Formula, Symmetry, Method, Magnetic moment [μB per atom]
PbAsF9, No. 2, optB86b-vdW, 0.0
Ag2ZnSnS4, I-4, r²SCAN, 0.0